Within GGA-PBE, AlCo in R-3m, rhombohedral (remark: doubtful) is found to have a N(E) within ~0.2 eV of EF of 0.863 states/eV per atom.
BiGaFe3 in R-3m, rhombohedral (+1.6% (0001) biaxial strain) was studied in r²SCAN, where its N(E) within ~0.2 eV of EF equals 0.525 states/eV per atom, its spin polarization near the Fermi level equals -25.20 % and its maximum spin magnetic moment on a single atom equals 2.621 μ_B.
Within GGA-PBEsol, HfZrTi2N4 in Pmmm (+1.6% biaxial strain in the (010) plane) is found to have a N(E) within ~0.2 eV of EF of 0.407 states/eV per atom and a mean in-plane stress (negative in compression) of 9.335 GPa.
NiAgCuIn in Pmmm was studied in LAK, where its N(E) within ~0.2 eV of EF equals 0.409 states/eV per atom and its Fermi-surface average of vF equals 6.666 10⁵ m/s.
Within LAK, TiTaMo2 in Pmmm is found to have a N(E) within ~0.2 eV of EF of 1.053 states/eV per atom and a Fermi-surface average of vF of 4.993 10⁵ m/s.
Within GFN1-xTB (tight binding), B5N4P in R3m, rhombohedral (-4.5% (0001) biaxial strain) is found to have a N(E) within ~0.2 eV of EF of 0.218 states/eV per atom, an E_strained − E_unstrained of 70.07 meV/atom and a mean in-plane stress (negative in compression) of -31.05 GPa.
VTiLa2O6 in P4/mmm, tetragonal was studied in GGA-PBEsol, where its N(E) within ~0.2 eV of EF equals 0.460 states/eV per atom, its spin polarization near the Fermi level equals 22.56 % and its maximum spin magnetic moment on a single atom equals 1.267 μ_B.
Hf2ZrSe5Te in Cm (-1.5% biaxial strain in the (100) plane) was studied in PBE+D3(BJ) (remark: doubtful), where its N(E) within ~0.2 eV of EF equals 0.147 states/eV per atom.
LaY in R3m was studied in GGA-PBEsol, where its N(E) within ~0.2 eV of EF equals 1.449 states/eV per atom.
Within GGA-PBEsol, AuPdCoFe in Pmmm, orthorhombic (in the FeCoPdNi lattice) is found to have a N(E) within ~0.2 eV of EF of 0.783 states/eV per atom, a Fermi-surface average of vF of 3.539 10⁵ m/s, a spin polarization near the Fermi level of -66.30 % and a maximum spin magnetic moment on a single atom of 2.759 μ_B.
A sheet of GaSb was studied in PBE+D3(BJ) (remark: doubtful), where its N(E) within ~0.2 eV of EF equals 0.187 states/eV per atom.
Within GGA-PBE, δ1-MoN is found to have a N(E) within ~0.2 eV of EF of 0.560 states/eV per atom and a Fermi-surface average of vF of 6.116 10⁵ m/s.